{"compound": "H2O adsorbed on Ir(211) precovered with 1.6 (Cp) per nm²", "system": "1.82 nm² cell", "method": "rev-vdW-DF2", "closest O(ads)–Ir(surf) contact [Å]": 2.30, "maximum O–H bond distance in the adsorbate [Å]": 0.99}